Within PBEsol, Ti₂Bi in I4/mmm (at 8 GPa) is found to have a volume per atom of 18 Å³ per atom.